According to r2SCAN, MnCr<sub>2</sub>V (I4/mmm) has a volume-normalized absorption cross section of a small nanosphere in water (400–700 nm) of 9.3 μm²/μm³ and a volume-normalized absorption cross section of a small nanosphere in water (700–1350 nm) of 3.3 μm²/μm³.

At the r2SCAN level, GaZn<sub>2</sub>Sc<sub>3</sub> (P-3m1) shows a volume-normalized absorption cross section of a small nanosphere in water (400–700 nm) of 15 μm²/μm³ and a volume-normalized absorption cross section of a small nanosphere in water (700–1350 nm) of 3.8 μm²/μm³.